Computed values

Mn₄Co₈GaSi₃ in R3̄m by DFT-r2SCAN -> density 7.97 g/cm³, energy above competing phases 0 meV/atom, cohesive energy 4.65 eV/atom, states at Fermi level 0.36 per eV per atom
TiSe3 in P21/m by optB86b-vdW -> density 5.55 g/cm³, energy above competing phases 8 meV/atom, states at Fermi level 0.25 per eV per atom